1. AlRhIrMg(110) slab [F-43m], 10.7 Å thick film: WC (remark: doubtful: it includes the strain energy of another functional's geometry) surface energy per unit area 2.14 J m-2